Computed values

Q: What does r2SCAN+U give for W2V3O12 (Pbcn)?
A: The vanadium 3d occupation number per atom is 3.0, the centre of gravity of the occupied V 3d states with respect to the Fermi energy is -5.15 eV, the tungsten 5d occupation number per atom is 3.1, the centre of gravity of the occupied W 5d states with respect to the Fermi energy is -6.16 eV, the oxygen 2p occupation number per atom is 4.8 and the centre of gravity of the occupied O 2p states with respect to the Fermi energy is -5.06 eV.

Task: estimate the r2SCAN result for Pd2NpSi2 (I4/mmm).
Answer: silicon 3p occupation number per atom 2.8 and centre of gravity of the occupied Si 3p states with respect to the Fermi energy -3.47 eV

Task: estimate the r2SCAN result for PtPdScY (Amm2).
Answer: platinum 5d occupation number per atom 9.0 and centre of gravity of the occupied Pt 5d states with respect to the Fermi energy -3.53 eV

Q: What does r2SCAN give for Zn3Cu2Sr2 (C2/m)?
A: The copper 3d occupation number per atom is 9.8, the centre of gravity of the occupied Cu 3d states with respect to the Fermi energy is -3.18 eV, the zinc 3d occupation number per atom is 10 and the centre of gravity of the occupied Zn 3d states with respect to the Fermi energy is -7.39 eV.

Task: estimate the r2SCAN result for Ba2RuOsO6 (R-3m).
Answer: oxygen 2p occupation number per atom 5.0 and centre of gravity of the occupied O 2p states with respect to the Fermi energy -4.62 eV

Q: What does r2SCAN give for VFeRhZn (F-43m)?
A: The zinc 3d occupation number per atom is 9.9 and the centre of gravity of the occupied Zn 3d states with respect to the Fermi energy is -7.21 eV.

Task: estimate the r2SCAN+U result for FeZnLiF6 (P321).
Answer: zinc 3d occupation number per atom 10, centroid of the occupied Zn 3d PDOS (E_VBM = 0) -2.68 eV, iron 3d occupation number per atom 5.5, centroid of the occupied Fe 3d PDOS (E_VBM = 0) -5.25 eV, fluorine 2p occupation number per atom 5.7 and centroid of the occupied F 2p PDOS (E_VBM = 0) -2.43 eV

Q: What does r2SCAN give for YMgNi (C2/m)?
A: The yttrium 4d occupation number per atom is 2.4, the centre of gravity of the occupied Y 4d states with respect to the Fermi energy is -1.88 eV, the nickel 3d occupation number per atom is 9.0 and the centre of gravity of the occupied Ni 3d states with respect to the Fermi energy is -1.82 eV.